Computed values

[r²SCAN] Na4Au2BiP in Amm2, orthorhombic: formation energy from the elements = -0.5 eV atom⁻¹
[r²SCAN] TmFe4B in P6/mmm, hexagonal: unscreened free-carrier plasma energy ħω_p = 3.43 eV, lowest principal unscreened plasma frequency = 2.77 eV, lowest bulk plasmon energy = 9.30 eV, plasmonic quality factor −ε_1/ε_2 at 633 nm = 0.14, solar-weighted absorptance of an optically thick sample = 40 %, T_lum (film thickness 10 nm) = 22 %
[r²SCAN] Sc4Rh3Ge in Pmmm, orthorhombic: L* = 71, a* coordinate in CIELAB color space = 7, b* = 10, CIELAB chroma C* = 12
[r²SCAN] Ca3Pt7B2 in R-3m, rhombohedral: L* = 81, a* coordinate in CIELAB color space = 1, b* = 8, CIELAB chroma C* = 8